Calculated properties

Q: What does r²SCAN give for calcium scandium hafnium nitride (CaScHf3N5) [R3m]?
A: The V/N is 12 A^3/atom.